Computed values

ordered Mg0.5Zn0.5PbS2 (space group I-4), at p = 4 GPa
functional: r²SCAN
electron effective mass m*: 0.40 m0

Hf3TiO8 (space group Cmmm), on the lattice of Hf3ZrO8
functional: r²SCAN
electron effective mass m*: 1.63 m0

TiMnIrSn (space group F-43m)
functional: optB88-vdW+SOC
remark: doubtful: the gap is so narrow that the bands may be inverted
electron effective mass m*: 1.55 m0

BeHg3S4 (space group P-43m), ε_biax = -1.2% in the (001) plane
functional: HSE06
electron effective mass m*: 0.14 m0

La2YIn3S6 (space group C2/m), ε_biax = +2.25% in the (010) plane
functional: HSE06
remark: doubtful
electron effective mass m*: 1.44 m0

ordered Zr0.5Ti0.5PdSi (space group R3m)
functional: AM05
electron effective mass m*: 0.90 m0

AgC2N3 (silver dicyanamide) (space group Cmcm), -1% strain applied along the [001] axis
functional: HSE06
electron effective mass m*: 0.44 m0

AgBC4N4 (silver tetracyanoborate) (space group P-43m), at p = 3 GPa
functional: r²SCAN
electron effective mass m*: 2.68 m0

C6H3Cl2NO2 (space group P21/m)
functional: HSE06+D3(BJ)
remark: doubtful: the result may have an error that comes from the set-up or the analysis
electron effective mass m*: 2.47 m0

rhombohedral potassium niobium oxide
functional: PBEsol
electron effective mass m*: 0.67 m0

CsHg2InTe4 (space group I222)
functional: PBEsol
electron effective mass m*: 0.24 m0

C9Cl5N (space group P-1)
functional: rVV10
electron effective mass m*: 1.43 m0